Task: estimate the r2SCAN+rVV10 result for tetragonal FeNi(100) on top of tetragonal CdSnAs2(110).
Answer: shortest distance across 2.33 Å and interface dipole -0.0681 eV

Q: What does r2SCAN+rVV10 give for cubic Ag(111) on top of SiO2(100) (P4_32_12)?
A: The shortest distance across is 2.24 Å.

Q: What does r2SCAN+rVV10 give for cubic Au(100) on top of tetragonal HfSiO4(110)?
A: The shortest distance across is 2.49 Å and the interface dipole is 0.588 eV.

Task: estimate the r2SCAN+rVV10 result for tetragonal Mo2N(001) on top of monoclinic Ga2O3(100).
Answer: shortest distance across 2.13 Å and interface dipole -0.124 eV

Task: estimate the r2SCAN+rVV10 result for P63/mmc AuSn(0001) on R-3m YOF(0001).
Answer: shortest distance across 3.04 Å and interface dipole 0.294 eV

Task: estimate the r2SCAN+rVV10 result for tetragonal HfSiS(001) on top of tetragonal ZnF2(100).
Answer: shortest distance across 2.13 Å and interface dipole 0.123 eV

Q: What does r2SCAN+rVV10 give for hexagonal YSi2(10-10) on top of SiC(110) (F-43m)?
A: The shortest distance across is 1.84 Å and the interface dipole is -0.468 eV.

Q: What does r2SCAN+rVV10 give for Pm-3m Ti3AlC(100) on Pnma Ca2Ge(100)?
A: The shortest distance across is 2.41 Å and the interface dipole is 2.40 eV.